Simulation summary

pristine GaN(10-10), ordered monolayer of the thiol C6HF5S (R-SH → RS* + H*, R = pentafluorophenyl, H* on a surface anion), coverage 4.06 molecules nm⁻², 2 per surface cell / rev-vdW-DF2 (remark: not checked against measurements) / grafting energy per molecule from the vapour onto the ungrafted surface (favourable when negative) -2.87 eV / reaction energy per unit area relative to the uncoated surface and gas-phase molecules (negative = favorable) -11.7 eV/nm²
bare Ag(111), ordered monolayer of the phosphonic acid C18H39O3P (R-PO(OH)2 → RPO3* + H2, R = octadecyl), 4.63 molecules per nm², 1 per cell / optB88-vdW on rev-vdW-DF2 geometries (remark: not checked against measurements) / grafting energy per molecule from the vapour onto the ungrafted surface (favourable when negative) -1.84 eV
pristine RuO2(110), ordered monolayer of the thiol C18H38S (R-SH → RS* + H*, R = octadecyl, H* on a surface anion), coverage 5.1 molecules nm⁻², 2 per surface cell / rev-vdW-DF2 (remark: not checked against measurements; r2SCAN+rVV10's magnetism here may be an artefact; without spin, though the layer may be magnetic) / grafting energy per molecule from the vapour onto the ungrafted surface (favourable when negative) -3.20 eV / reaction energy per unit area relative to the uncoated surface and gas-phase molecules (negative = favorable) -16.3 eV/nm²
(111) face of bare palladium, ordered monolayer of the phosphonic acid C6H7O3P (R-PO(OH)2 → RPO3H* + ½ H2, R = phenyl), coverage 3.81 molecules nm⁻², 2 per surface cell / optB88-vdW on rev-vdW-DF2 geometries (remark: not checked against measurements; r2SCAN+rVV10's magnetism here may be an artefact) / grafting energy per molecule from the vapour onto the ungrafted surface (favourable when negative) -1.60 eV
bare CoSi2(111), ending in a Si-Co-Si trilayer, ordered monolayer of the amine C6H7N (R-NH2 → RNH2*, R = phenyl), coverage 3.28 molecules nm⁻², 2 per surface cell / rev-vdW-DF2 (remark: not checked against measurements; not every molecule is bonded to the surface) / grafting energy per molecule from the vapour onto the ungrafted surface (favourable when negative) -0.99 eV / reaction energy per unit area relative to the uncoated surface and gas-phase molecules (negative = favorable) -3.2 eV/nm²
(111) face of bare nickel, ordered monolayer of the amine C8H19N (R-NH2 → RNH2*, R = octyl), coverage 4.81 molecules nm⁻², 1 per surface cell / r2SCAN+rVV10 on rev-vdW-DF2 geometries (remark: not checked against measurements) / grafting energy per molecule from the vapour onto the ungrafted surface (favourable when negative) -1.51 eV / work function of the bare surface 5.00 eV
bare tetragonal SrTiO3(001), TiO2-ended, ordered monolayer of the sulfonic acid C12H26O3S (R-SO3H → RSO3* + H*, R = dodecyl, H* on a surface anion), coverage 3.3 molecules nm⁻², 1 per surface cell / r2SCAN+rVV10 on rev-vdW-DF2 geometries (remark: not checked against measurements) / grafting energy per molecule from the vapour onto the ungrafted surface (favourable when negative) -3.96 eV
(110) face of bare tantalum, ordered monolayer of the carboxylic acid C12H25NO2 (R-COOH → RCOO* + ½ H2, R = 11-aminoundecyl), coverage 5.21 molecules nm⁻², 2 per surface cell / optB88-vdW on rev-vdW-DF2 geometries (remark: not checked against measurements; a carboxylate has bent over, and binds through its carbon too) / grafting energy per molecule from the vapour onto the ungrafted surface (favourable when negative) -4.49 eV
4H-polytype SiC(0001) with every topmost Si atom bearing one OH, ordered monolayer of the silanetriol C10H7F17O3Si (O-H* + R-Si(OH)3 → O-Si(OH)2R* + H2O, R = 1H,1H,2H,2H-perfluorodecyl), coverage 3.05 molecules nm⁻², 1 per surface cell / optB88-vdW on rev-vdW-DF2 geometries (remark: not checked against measurements; on the hexagonally stacked one of this polytype's two terraces; the silanes aren't cross-linked; the reference surface relaxed to a lower form) / grafting energy per molecule from the vapour onto the ungrafted surface (favourable when negative) -1.69 eV
(111) face of bare rhodium, ordered monolayer of the phosphonic acid C2H7O3P (R-PO(OH)2 → RPO3H* + ½ H2, R = ethyl), coverage 4.6 molecules nm⁻², 2 per surface cell / rev-vdW-DF2 (remark: not checked against measurements) / grafting energy per molecule from the vapour onto the ungrafted surface (favourable when negative) -1.55 eV / reaction energy per unit area relative to the uncoated surface and gas-phase molecules (negative = favorable) -7.1 eV/nm² / work function of the bare surface 5.46 eV
(111) face of bare iridium, ordered monolayer of the carboxylic acid C7H5F9O2 (R-COOH → RCOO* + ½ H2, R = 1H,1H,2H,2H-perfluorohexyl), coverage 3.14 molecules nm⁻², 2 per surface cell / rev-vdW-DF2 (remark: not checked against measurements; a thicker slab probably binds a little more strongly) / grafting energy per molecule from the vapour onto the ungrafted surface (favourable when negative) -1.18 eV / reaction energy per unit area relative to the uncoated surface and gas-phase molecules (negative = favorable) -3.7 eV/nm²
(110) face of bare tungsten, ordered monolayer of the thiol C6HF5S (R-SH → RS* + ½ H2, R = pentafluorophenyl), coverage 3.54 molecules nm⁻², 2 per surface cell / BEEF-vdW on rev-vdW-DF2 geometries (remark: not checked against measurements; a packing with broken molecules is lower, so the layer may not last) / grafting energy per molecule from the vapour onto the ungrafted surface (favourable when negative) -2.38 eV